Simulation summary

CCH2CH2CCCH2CHC adsorbed on Ru(0001) was studied in optB88-vdW//rev-vdW-DF2 (remark: the same calculation in rev-vdW-DF2 missed its lab check), where its formation energy (against CH4(g) and H2(g)) equals 6.33 eV.
Within rev-vdW-DF2, the Rh adatom on O-precovered Rh(111) (7.9 O/nm²) (cell cross-section 1.01 nm^2) (remark: this method missed its lab check on clean surfaces; the layer rearranges into a higher form than its reference, and a lower one may exist; the search may have missed a lower arrangement of the layer) is found to have a formation energy (against Rh(s)) of 1.67 eV and a change in adsorption energy from the clean surface (positive if weaker) of 0.13 eV.